1. gaseous Mo(OAc)2, name: bis(acetato)molybdenum: ωB97X-D3(BJ) Mo Hirshfeld charge 0.55 e, Hirshfeld charge on each acetato ligand -0.27 e, Hirshfeld spin population on the Mo atom 3.69, Hirshfeld spin population on each acetato ligand 0.15
2. gaseous Mo(NtBu)2(NH2)2⁻, doublet, anion of: diamidobis(tert-butylimido)molybdenum: ωB97X-D3(BJ) Mo Hirshfeld charge 0.66 e, least positive Hirshfeld charge on one tert-butylimido ligand -0.54 e, most positive Hirshfeld charge on one tert-butylimido ligand -0.49 e, Hirshfeld charge on each NH2 ligand -0.32 e, Hirshfeld spin population on the Mo atom 0.83, lowest Hirshfeld spin population on one tert-butylimido ligand 0.02
3. gaseous Mo(NtBu)(NMe2)⁺, triplet, cation of: (tert-butylimido)(dimethylamido)molybdenum: ωB97X-D3(BJ) (remark: a ground state's spin is unsure) Mo Hirshfeld charge 0.86 e, tert-butylimide ligand charge (Hirshfeld) 0.04 e, Hirshfeld partial charge of the N(CH3)2 ligand 0.10 e, Hirshfeld spin population on the Mo atom 2.06, tert-butylimido Hirshfeld spin population -0.12, integrated spin density on the dimethylamido moiety (Hirshfeld partitioning) 0.06
4. gaseous MoMe3, name: trimethylmolybdenum: ωB97X-D3(BJ) Mo Hirshfeld charge 0.56 e, charge per CH3 ligand (Hirshfeld) -0.19 e, Hirshfeld spin population on the Mo atom 2.79, unpaired spin population on each methyl ligand from Hirshfeld analysis 0.07
5. gaseous MoI2, name: molybdenum diiodide: ωB97X-D3(BJ) Mo Hirshfeld charge 0.39 e, Hirshfeld partial charge on each iodine atom -0.19 e, Hirshfeld spin population on the Mo atom 3.75, Hirshfeld spin density on each iodine atom 0.12
6. gaseous MoBr4⁺, doublet, cation of: molybdenum tetrabromide: ωB97X-D3(BJ) Mo Hirshfeld charge 0.61 e, Hirshfeld partial charge on each bromine atom 0.10 e, Hirshfeld spin population on the Mo atom 0.75, Hirshfeld spin density on each bromine atom 0.06
7. gaseous Mo(NtBu)F⁺, triplet, cation of: (tert-butylimido)fluoromolybdenum: ωB97X-D3(BJ) Mo Hirshfeld charge 1.04 e, tert-butylimide ligand charge (Hirshfeld) 0.18 e, F Hirshfeld charge -0.22 e, Hirshfeld spin population on the Mo atom 2.05, tert-butylimido Hirshfeld spin population -0.14, Hirshfeld spin population on the F atom 0.09
8. gaseous MoMe5⁻, triplet, anion of: pentamethylmolybdenum: ωB97X-D3(BJ) Mo Hirshfeld charge 0.58 e, least positive partial charge on a single methyl ligand from Hirshfeld population analysis -0.41 e, most positive net charge on a single CH3 ligand from Hirshfeld population analysis -0.25 e, Hirshfeld spin population on the Mo atom 1.77, minimum Hirshfeld spin population of an individual coordinated methyl group 0.03, max Hirshfeld ρ_spin on one CH₃ ligand 0.07
9. gaseous Mo(CO)5⁺, doublet, cation of: pentacarbonylmolybdenum: ωB97X-D3(BJ) Mo Hirshfeld charge 0.48 e, algebraically smallest Hirshfeld charge of an individual carbon monoxide ligand 0.09 e, most positive Hirshfeld charge on a single CO ligand 0.11 e, Hirshfeld spin population on the Mo atom 0.73, Hirshfeld spin population per carbonyl ligand (minimum value) 0.04, max Hirshfeld ρ_spin on one CO ligand 0.11
10. gaseous Mo(CO)3(NH3), name: amminetricarbonylmolybdenum: ωB97X-D3(BJ) Mo Hirshfeld charge 0.37 e, algebraically smallest Hirshfeld charge of an individual carbon monoxide ligand -0.22 e, most positive Hirshfeld charge on a single CO ligand -0.19 e, q_Hirshfeld(NH3) 0.26 e
11. gaseous MoFCl4⁻, triplet, anion of: tetrachlorofluoromolybdenum: ωB97X-D3(BJ) Mo Hirshfeld charge 0.57 e, F Hirshfeld charge -0.27 e, lowest Hirshfeld partial charge on any Cl atom -0.40 e, highest Hirshfeld charge on any Cl atom -0.25 e, Hirshfeld spin population on the Mo atom 1.63, Hirshfeld spin population on the F atom 0.05
12. gaseous MoCl3(NCMe)⁺, triplet, cation of: (acetonitrile)trichloromolybdenum: ωB97X-D3(BJ) Mo Hirshfeld charge 0.76 e, Hirshfeld partial charge on each chlorine atom -0.05 e, Hirshfeld charge on the acetonitrile ligand 0.39 e, Hirshfeld spin population on the Mo atom 1.51, Hirshfeld spin density on each chlorine atom 0.12, Hirshfeld spin population on the acetonitrile ligand 0.12
13. gaseous MoSF4, name: tetrafluorosulfidomolybdenum: ωB97X-D3(BJ) Mo Hirshfeld charge 0.95 e, S Hirshfeld charge -0.06 e, Hirshfeld partial charge on each fluorine atom -0.22 e
14. gaseous MoOCl(OiPr), name: chloro(isopropoxo)oxomolybdenum: ωB97X-D3(BJ) Mo Hirshfeld charge 0.73 e, Hirshfeld (stockholder) charge of the terminal O directly attached to the central Mo -0.35 e, Cl Hirshfeld charge -0.26 e, OiPr Hirshfeld charge -0.12 e, Hirshfeld spin population on the Mo atom 1.81, Hirshfeld spin density on the terminal O of the central Mo atom -0.02
15. gaseous Mo(CO)4(NH3)⁻, doublet, anion of: amminetetracarbonylmolybdenum: ωB97X-D3(BJ) Mo Hirshfeld charge 0.09 e, algebraically smallest Hirshfeld charge of an individual carbon monoxide ligand -0.34 e, most positive Hirshfeld charge on a single CO ligand -0.30 e, q_Hirshfeld(NH3) 0.18 e, Hirshfeld spin population on the Mo atom 0.38, Hirshfeld spin population per carbonyl ligand (minimum value) -0.02
16. gaseous Mo(EtCp)⁻, septet, anion of: (ethylcyclopentadienyl)molybdenum: ωB97X-D3(BJ) Mo Hirshfeld charge -0.41 e, sum of Hirshfeld atomic charges over the ethylcyclopentadienyl ligand -0.59 e, Hirshfeld spin population on the Mo atom 5.54, Hirshfeld spin population on the ethylcyclopentadienyl ligand 0.46